Simulation summary

Compound; Case; Method; Remark; Result
α-cristobalite SiO2(101) with 4.9 single silanols per nm²; "band of the bend of CH bonded to two C (mixed with the C-C stretch of CH bonded to two C; the 3rd highest in wavenumber of 7 such; one mode per cell) at the reacting site after the step O-H* + SiPh(OMe)3 → O-SiPh(OMe)2* + MeOH, 1.6 nm² cell"; rev-vdW-DF2; "such values missed their lab check in r2SCAN+rVV10; the product may have lower forms"; wave number (harmonic) 1067 1/cm
elemental silicon (Si); Se_Si-O_i associate, charge +2, Cs symmetry, local vibrational mode: the 2nd highest of 2, mostly of atoms other than the defect's O; HSE06 at r2SCAN's lattice; -; harmonic vibrational frequency (64-site supercell, single k-point) 652 1/cm